Computed values

Within r²SCAN, tetragonal Mg4RhPd (No. 123) is found to have a ΔH_f of -0.5 eV atom⁻¹.
Within PET-OMat-S+D3(BJ) (machine-learned potential), Ca2SCl2 (R-3m) is found to have an elastic tensor component C44 of 9.74 GPa and a Poisson's ratio from the Hill-averaged bulk and shear moduli of 0.259.
monoclinic AlGa2BSb3As (No. 6) was studied in r²SCAN, where its V/N equals 25 Å3/atom.
Within vdW-DF-cx, hexagonal LaPdSi (No. 187) (remark: doubtful: it relaxed to a cell whose proportions differ from the given one's by over 8%) is found to have a lowest zone-center optical phonon frequency (negative if imaginary) of 109.6 1/cm.